DFT results

| compound | system | theory | remark | (+1/0) charge transition level above the VBM of amorphous ZrO2 [eV] |
|---|---|---|---|---|
| oxygen vacancy with incorporated chlorine near the interface between amorphous ZrO2 and the amorphous Al2O3 beneath it | 0.1 Å from interface 1 on the amorphous Al2O3 side | HISS | one site in one model; the same calculation in HSE06 missed its lab check | 5.17 |